Calculated properties

Task: estimate the r2SCAN result for the Ni-Cu compound Ni5Cu6 [C2/m].
Answer: bulk modulus K 186 GPa

Task: estimate the r2SCAN result for the platinum selenide Pt3Se4 [R-3m].
Answer: bulk modulus K 51 GPa

Q: What does r2SCAN+rVV10 give for the hafnium tin antimonide Hf2SnSb3 [P21/m]?
A: The bulk modulus K is 97 GPa.

Task: estimate the r2SCAN result for the scandium palladium silicide Sc2Pd3Si2 [Pbam].
Answer: bulk modulus K 147 GPa

Q: What does r2SCAN+rVV10 give for As4Ga4HgS [R3m]?
A: The bulk modulus K is 72 GPa.

Task: estimate the r2SCAN+rVV10 result for Sc3Rh4 [R-3].
Answer: bulk modulus K 163 GPa

Q: What does r2SCAN+rVV10 give for the magnesium zinc telluride MgZn4Te5 [I-4]?
A: The bulk modulus K is 49 GPa.

Task: estimate the r2SCAN+U result for FeIrO4 [Cmmm].
Answer: bulk modulus K 225 GPa

Q: What does PBEsol give for the nickel germanide Ni7Ge [Fm-3m]?
A: The bulk modulus K is 224 GPa.

Task: estimate the r2SCAN result for CdBe4Te5 [I-4m2].
Answer: bulk modulus K 55 GPa

Task: estimate the r2SCAN+rVV10 result for the cadmium beryllium telluride CdBeTe2 [Pna21].
Answer: bulk modulus K 51 GPa

Task: estimate the r2SCAN result for Bi2C4O6 [C2/m].
Answer: bulk modulus K 39 GPa